With HSE, we obtain for B substituting for Si in TiOsRuSi (F-43m) (1 in 8) (remark: doubtful: it includes the strain energy of another functional's geometry) a substitution energy of 3.26 eV. Calculations on the titanium hafnium niobium carbide TiHf2NbC4 (R3m) with PET-OMAD-S (machine-learned potential) (remark: without LO-TO splitting) yield a maximum zone-center phonon frequency (no LO-TO splitting) of 698 cm^-1. With r2SCAN+rVV10, we obtain for Mg-site Mn (Mn(Mg)) in Mg-Y-Zn compound MgY3Zn4 (R-3m) (1/4 substitution) a DOS near EF (about ±0.4 eV) of 0.577 states/eV per atom, a spin polarization near EF of -0.91 %, a total spin moment per cell of 4.368 μB and a maximum atom-resolved spin moment of 4.381 μB. With HSE, we obtain for the barium selenide BaSe3 (Cmcm) a heat of formation of -1.15 eV atom⁻¹. With r2SCAN+SOC, we obtain for Mo-site Ca (Ca(Mo)) in WC-type MoC (1/18 substitution) a DOS near EF (about ±0.4 eV) of 0.353 states/eV per atom. With GGA-PBEsol, we obtain for a neutral Mo vacancy (site 1 of 3) in NbW6Mo5 (Immm) (24-atom cell) a DOS near EF (about ±0.4 eV) of 0.565 states/eV per atom. With EV93, we obtain for a (10-10) thin film of lanthanum aluminum antimonide La6AlSb2 (≈7-Å-thick layer, indices in the ordered crystal's lattice basis) a work function of 2.42 eV. Calculations on the (110) surface of Y2TeSe (P4mm) (11.6 Å film) with vdW-DF3-opt1 (remark: doubtful: it includes the strain energy of another functional's geometry) yield a surface energy γ of 0.54 J m-2. With PET-MAD-S 1.6 (machine-learned potential), we obtain for Sr3PbBa2B2N6 (I4mm) a volume of 18.8 A^3/atom. Calculations on the (110) facet of Ru-Ir compound RuIr5 (P4/mmm) (5.7-Å-thick slab) with HSE yield a calculated VBM–CBM gap of 0.00 eV. With GGA-PBEsol, we obtain for Se-site Cl (Cl(Se)) in yttrium palladium selenide Y2PdSe (R-3m) (1/7 substitution) a substitution energy of 0.42 eV. Calculations on neutral H at an interstitial site (H(i)) in tungsten manganese boride W2MnB2 (P4/mbm) (30 atoms per supercell, pure elements as reference) with PET-OMat-S (machine-learned potential) (remark: not the ground state) yield a formation enthalpy of 0.52 eV. With r²SCAN, we obtain for a neutral S vacancy (next to 1 Ni and 2 Ta) in a sheet of NiTa2S6 (27-atom cell) a DOS near EF (about ±0.4 eV) of 0.225 states/eV per atom. Calculations on a two-dimensional structure of nickel copper sulfide NiCuS4 (C2/c) (1-layer-thick film) with HISS (remark: doubtful: the k-points may have missed a band edge, or a crossing of bands) yield a calculated direct band gap of 0.249 eV. With HISS, we obtain for a two-dimensional structure of lanthanum iodide LaI3 (Cmcm) (2L) an EA of 3.75 eV. With MS1, we obtain for a neutral missing Se atom (v(Se)) (site 5 of 6) in InGa7Te2Se6 (P1) (32 atoms per supercell, pure elements as reference) (remark: doubtful: it includes the strain energy of another functional's geometry) a formation enthalpy of 3.03 eV. Calculations on the (001) facet of barium lead fluoride Ba2PbF6 (Immm) (12.8-Å-thick slab) with HSE yield a calculated direct band gap of 6.362 eV. With HSEsol, we obtain for P (P-3m1) a DOS near EF (about ±0.2 eV) of 0.127 states/eV per atom. Calculations on Cd2ZnS2Te (Imm2) with r2SCAN+D4 yield a volume of 26.0 A^3/atom. With HSEsol, we obtain for the rubidium potassium chloride Rb3KCl8 (P1) (remark: doubtful: it includes the strain energy of another functional's geometry) an energy relative to the composition-weighted average of KCl2 and RbCl2 in their C2/m forms of 2.699 meV atom⁻¹. With PET-OMAD-S (machine-learned potential), we obtain for Ta-site Ge (Ge(Ta)) in α-Ta2C (1/18 substitution) a substitution energy of 3.23 eV. Calculations on a neutral C self-interstitial (C(i)) in hafnium niobium aluminum carbide Hf3NbAl2C2 (P3m1) (32 atoms per supercell, pure elements as reference) with HSE (remark: doubtful: it includes the strain energy of another functional's geometry) yield a formation enthalpy of 1.52 eV. Calculations on the (010) facet of IrPTe (Pca2_1) (6.1-Å-thick slab) with HISS (remark: doubtful: it includes the strain energy of another functional's geometry) yield a surface energy γ of 0.92 J m-2. Calculations on the hafnium titanium molybdenum nitride HfTi2MoN4 (P-3m1) with GGA-PBEsol yield a bulk modulus K of 292 GPa.